DFT results

We ran DFT-HSE06 on K2MoOCl5 [Pnma] and found that its calculated band-gap energy is 3.08 eV.

When orthorhombic Ni₇Ge₄ [Imm2, #44] is calculated with DFT-r2SCAN, the elastic modulus c44 is 45.7 GPa, the elastic modulus c55 is 61.7 GPa and the elastic modulus c66 is 45.4 GPa.

When Mg8RuAg2 [Immm] is calculated with DFT-r2SCAN, the shortest Mg–Ag bond length is 2.79 angstrom, the shortest Mg–Ru bond length is 2.79 angstrom and the nearest-neighbour Mg–Mg distance is 2.84 angstrom.

We ran DFT-r2SCAN on Ra2LuPaO6 [Fm-3m] and found that its calculated band-gap energy is 3.64 eV.